Within GGA-PBEsol, the (100) surface of Mg2SnSiP4 (space group I-4) (11.6 Å film) is found to have a surface formation energy of 0.9 J m-2.

Fe3Si (space group Fm-3m) was studied in rev-vdW-DF2, where its density of states N(E) averaged over approximately EF ± 0.4 eV equals 0.917 states/eV per atom, its DOS spin polarization near EF equals 6.90 % and its largest local spin magnetic moment μ_spin equals 2.505 μB. As measured, it has an ordered moment of 2.2 μB (DO3, for Fe, Fe [B] site, 8 Fe neighbours).

Within DFT-LDA, Hg5SeTe4 (space group I-4) (remark: doubtful: it includes the strain energy of another functional's geometry) is found to have an E_form of -0.1 eV atom⁻¹.

Within HSE, MgSnPb3Se5 (magnesium tin lead selenide) (space group Cm) is found to have an enthalpy of mixing ΔH_mix from the C2/m end members MgPb4Se5 and MgSn4Se5 of -0.965 meV atom⁻¹.

Within r²SCAN, In4Sn5 (space group C2/m) is found to have a density of states N(E) averaged over approximately EF ± 0.2 eV of 0.444 states/eV per atom.

Within r²SCAN, a Ca-on-Mg substitution (Ca(Mg)) (next to 2 Ag, 8 Mg and 2 Y) in intermetallic Mg4YAg (space group Pmma) (1 of 16 replaced) is found to have a cell length a of 8.860 angstrom, a b of 4.145 angstrom, a cell length c of 7.809 angstrom, an average distance from the dopant site to its 12 nearest neighbors of 3.266 angstrom and a volume change per atom of 2.915 %.

Within HSE, the (10-10) face of Fr2ThI6 (francium thorium iodide) (space group P-3m1) (thickness t = 14.5 Å) is found to have a surface formation energy of 0.1 J m-2.

intermetallic Mg2PbCu2In2 (space group C2/m) was studied in r²SCAN (remark: doubtful: it includes the strain energy of another functional's geometry), where its enthalpy of mixing ΔH_mix from the Cmmm end members Mg3Cu2In2 and Pb3Cu2In2 equals -17.19 meV atom⁻¹.